According to r2SCAN, the (010) surface of Pb3Se2Te (space group C2/c) (6.6 Å film) has a surface energy σ of 0.5 J/m^2.
At the PW91 level, the (11-20) face of hexagonal PtCu (space group P-6m2) (t_film = 6.8 Å) (remark: doubtful: it includes the strain energy of another functional's geometry) shows a surface energy σ of 2.0 J/m^2.
According to PBEsol, the (100) surface of orthorhombic CaTiO3 (space group Pnma) (8.2 Å film) has a surface energy σ of 1.1 J/m^2.
According to LDA, the (010) face of orthorhombic MoSi2C3 (space group Imm2) (t_film = 4.8 Å) (remark: doubtful: it includes the strain energy of another functional's geometry) has a surface energy σ of 1.8 J/m^2.
According to rigid-ion Morse (force field), the (001) face of tetragonal ZrTiO4 (space group I4_1/a) (t_film = 7.8 Å) has a surface energy σ of 1.3 J/m^2.
According to MACE-MPA-0 (machine-learned potential), the (11-20) face of trigonal La2O2Se (space group P-3m1) (t_film = 8.1 Å) has a surface energy σ of 0.8 J/m^2.
According to MACE-MPA-0 (machine-learned potential), the (001) surface of HfZr3O8 (space group Immm) (6.9 Å film) has a surface energy σ of 0.6 J/m^2.
At the SevenNet-l3i5 (machine-learned potential) level, the (0001) face of rhombohedral BaPb3 (space group R-3m) (t_film = 14.3 Å) shows a surface energy σ of 0.1 J/m^2.
At the PET-MAD-S 1.6 (machine-learned potential) level, the (010) face of monoclinic Al4As3F3 (space group Cm) (t_film = 5.9 Å) shows a surface energy σ of 0.6 J/m^2.
At the PBE level, the (100) face of orthorhombic Cs4PF (space group Pmn2_1) (t_film = 11.4 Å) (remark: doubtful: it includes the strain energy of another functional's geometry) shows a surface energy σ of 0.1 J/m^2.
At the EAM (force field) level, the (100) face of orthorhombic TiFe3Co2 (space group Cmmm) (t_film = 6.0 Å) shows a surface energy σ of 1.8 J/m^2.
According to r2SCAN, the (100) surface of MgIn3 (space group I4/mmm) (11.5 Å film) has a surface energy σ of 0.5 J/m^2.
According to PBEsol, the (11-20) surface of NiCo2Si6 (space group P-3m1) (5.6 Å film) has a surface energy σ of 1.9 J/m^2.
According to rev-vdW-DF2, the (100) face of orthorhombic CsCuO (space group Cmcm) (t_film = 11.8 Å) (remark: doubtful: it includes the strain energy of another functional's geometry) has a surface energy σ of 0.3 J/m^2.
At the MEAM (force field) level, the (10-10) face of wurtzite AlN (space group P6_3mc) (t_film = 16.1 Å) shows a surface energy σ of 1.6 J/m^2.
According to r2SCAN, the (11-20) face of trigonal Al2NP (space group P3m1) (t_film = 8.6 Å) has a surface energy σ of 0.4 J/m^2.
At the r2SCAN level, the (001) face of C54-TiSi2 (t_film = 10.6 Å) (remark: doubtful: it includes the strain energy of another functional's geometry) shows a surface energy σ of 2.0 J/m^2.
At the PBE level, the (100) face of orthorhombic Ca3GaAl2Sb (space group Imm2) (t_film = 6.5 Å) shows a surface energy σ of 0.7 J/m^2.
According to PBEsol, the (11-20) face of rhombohedral FeCo6 (space group R-3m) (t_film = 4.9 Å) has a surface energy σ of 2.9 J/m^2.
At the PBE level, the (010) face of orthorhombic TiSiO4 (space group Cmmm) (t_film = 6.2 Å) (remark: doubtful: it includes the strain energy of another functional's geometry) shows a surface energy σ of 0.6 J/m^2.
According to PET-MAD-S 1.6 (machine-learned potential), the (11-20) face of trigonal AuInTe2 (space group P3m1) (t_film = 9.1 Å) has a surface energy σ of 0.2 J/m^2.
According to SevenNet-0 (machine-learned potential), the (11-20) face of trigonal InGa2AsSb2 (space group P3m1) (t_film = 8.6 Å) has a surface energy σ of 0.4 J/m^2.
At the PET-MAD-S 1.6 (machine-learned potential) level, the (110) face of cubic MgAg2Al (space group Fm-3m) (t_film = 9.2 Å) shows a surface energy σ of 0.9 J/m^2.
At the r2SCAN level, the (11-20) surface of GaAlNP (space group P3m1) (5.2 Å film) shows a surface energy σ of 0.8 J/m^2.